First-principles data

When a free-standing (010) slab of polar orthorhombic (Pca21) HfO2 with 6 cation layers (polar axis c, 2×1 cell, bare, doped with 1 Ti for Hf per 53 Å² cell, dopants in the second cation layer at the face with the higher vacuum level before doping) is calculated with r2SCAN+rVV10 (remark: not checked against measurements), the solution energy (taking up rutile TiO2 and giving off monoclinic HfO2) is -0.343 eV per Ti and the change on doping in the vacuum-level step (face with the higher vacuum level before doping minus face with the lower vacuum level before doping) is -0.15 eV. When a free-standing (111) slab of polar orthorhombic (Pca21) ZrO2 with 6 cation layers (polar axis c, with 1 × (OH⁻ added on the positive face and H⁺ added on the negative face), doped with 1 Ti for Zr per 46 Å² cell, dopants in the outermost cation layer at the polarization's negative face) is calculated with LDA on r2SCAN+rVV10 geometries (remark: not checked against measurements), the solution energy (taking up rutile TiO2 and giving off monoclinic ZrO2) is 0.229 eV per Ti.